DFT results

* near-interface N dangling bond back-bonded to two Si for Si₃N₄ on polar Al₀.₂₅Ga₀.₇₅N faces, 3.3 Å into the amorphous Si3N4 from interface 2, the N face, (000-1), of Al0.25Ga0.75N against Si3N4, total charge 0, reaction: N• + H2 → N-H + H: RPBE (remark: one path at one site in one model; the released atom ends up bonded, not free; the reactants have a lower arrangement; not checked against measurements) reaction energy -0.97 eV
* reaction cyclo[C(CH3)CH2CH2CHCH]* → MeCpH* + H* on Rh(111), MeCpH: 1-methylcyclopentadiene: optB88-vdW//rev-vdW-DF2 (remark: the same calculation in rev-vdW-DF2 missed its lab check; the saddle is mainly another motion than the bond's breaking) activation energy (Ea) relative to the adsorbed reactant state 0.38 eV